Computed values

MEAM (force field) run on Ni7Co5 [C2/m] finished: Hill-averaged shear modulus G_H = 89.56 GPa, E_VRH = 234.0 GPa, Poisson's ratio (Hill) = 0.306, longitudinal wave velocity of the polycrystalline aggregate = 6.015 km/s, transverse acoustic velocity v_T in polycrystalline form = 3.178 km/s, Θ_D (elastic) = 475.4 K
PET-OMat-S (machine-learned potential) run on Ni2Pd2Co4Fe11Mn [I4mm] finished: Hill-averaged shear modulus G_H = 63.26 GPa, E_VRH = 167.5 GPa, elastic stiffness constant C11 = 248.8 GPa, elastic stiffness constant C12 = 74.95 GPa, elastic stiffness constant C13 = 145.1 GPa, elastic stiffness constant C33 = 200.3 GPa